Computed values

compound & symmetry & case & functional & remark & Hf 4f binding energy shift relative to defect-free bulk in the initial-state approximation (single atom 3.3 Å from the defect centre) [eV] & initial-state Hf 4f core-level shift (CLS) in binding energy vs. pristine bulk, mean over 3 atoms 3.4 Å from the defect centre [eV] & initial-state ΔE_B(Hf 4f), defective minus perfect crystal, for a single atom 3.5 Å from the defect centre (lower signed value of 2 site types there) [eV] & initial-state chemical shift of the hafnium 4f binding energy, referenced to the perfect lattice, for the atom with the higher value of 2 distinct kinds lying 3.5 Å from the centre of the defect [eV] & Hf 4f binding energy shift relative to defect-free bulk in the initial-state approximation (single atom 3.6 Å from the defect centre) [eV] \\
\hline
monoclinic HfO2 & No. 14 & tin-on-hafnium substitution, q = 0 & r2SCAN & such values missed their lab check, which had only other elements & -0.04 & 0.00 & -0.09 & -0.03 & -0.07 \\